Task: estimate the r²SCAN result for Ca₃Mg₇Pt₄ (space group C2/m).
Answer: average partial charge on calcium by Bader partitioning 1.38 e, average partial charge on magnesium by Bader partitioning 1.33 e and average partial charge on platinum by Bader partitioning -3.36 e